YOsAl2 intermetallic (Cmcm, No. 63); DFT (r2SCAN); shear modulus 35 GPa; Young's modulus 93 GPa
lanthanum thorium vanadium nitride (La2ThV2N6) (I4/mmm, No. 139); DFT-PBEsol; density 7.93 g/cm³; energy above competing phases -41 meV/atom; states at Fermi level 0.37 per eV per atom
lithium lutetium oxide (LiLuO2) (R-3m, No. 166), (0001) face; DFT (r2SCAN); surface energy 0.7 J/m²
Mg2HfZr4TiN8 (I4/mmm); DFT (r2SCAN); shear modulus 179 GPa; Young's modulus 431 GPa
Mg2Cr8Ir4Pd9Ag (P4/mmm); DFT (r2SCAN); largest atomic moment 2.97 μB; magnetisation 0.00 T; size of the spin polarisation at Fermi level 0.00 %; lead of parallel spins over the best other order -274 meV per magnetic atom
strontium lutetium bismuth selenide (Sr9Lu2Bi2Se9) (C2/m, No. 12); DFT (r2SCAN); volume 31 Å³ per atom
CsNbTeO6 (101) surface (Imma, No. 74); DFT (r2SCAN) (remark: may be polar); surface energy 1.1 J/m²
Ta2Nb3Re5 intermetallic (P4/mmm, No. 123), (111) face; DFT (r2SCAN); work function 4.5 eV